Computed values

Crystal; Space group; Case; Method; Remark; Result
ordered In0.25Al0.75P; P-43m; Ba atom occupying an Al lattice site, alloy with an ordered atomic arrangement; r2SCAN with HSE06 band edges + a polaron self-interaction correction; this method missed its lab check on levels; "ZPL position for electron capture by a center of charge 0 1.32 eV; lattice relaxation energy for electron capture by the 0 charge state 0.29 eV; avg. phonon energy (e⁻ capture at q = 0) 26 meV; classical energy barrier to non-radiative electron capture by the defect in charge state 0 0.94 eV; PL FWHM (300 K, electron capture, initial charge 0) 0.30 eV"
magnesium aluminium oxide spinel; Fd-3m; Au atom occupying a Mg lattice site; DD-RSH-CAM; this method missed its lab check on levels; "ZPL position for electron capture by a center of charge 0 4.80 eV; lattice relaxation energy for electron capture by the 0 charge state 1.24 eV; avg. phonon energy (e⁻ capture at q = 0) 83 meV; classical energy barrier to non-radiative electron capture by the defect in charge state 0 2.56 eV; vertical emission energy for radiative electron capture by the 0 state 3.56 eV; PL FWHM (300 K, electron capture, initial charge 0) 0.79 eV"